When Co in solid solution in IrSi [Pnma] (Δμ_i ≤ 0 and vacancy E_f ≥ 0 as the only bounds on the rich limits, no limits from other compounds) is calculated with RPBE on r2SCAN geometries (remark: the same calculation in r2SCAN missed its lab check), the activation energy for Ir-vacancy-mediated diffusion at equilibrium under Ir-rich conditions, referenced to the most stable site is 4.15 eV and the Si-rich equilibrium activation enthalpy of diffusion via V_Ir, with its most stable site as the zero of energy is 2.82 eV.
We ran DFT-r2SCAN on dissolved Mn in IrO2 [P42/mnm] (rich limits set by the pure elements or spontaneous vacancies, ignoring other compounds) (remark: this method missed its lab check; this route is in doubt) and found that its activation energy for Ir-vacancy-mediated diffusion at equilibrium under Ir-rich conditions, referenced to the most stable site is 8.41 eV and its O-rich equilibrium activation enthalpy of diffusion via V_Ir, with its most stable site as the zero of energy is 5.56 eV.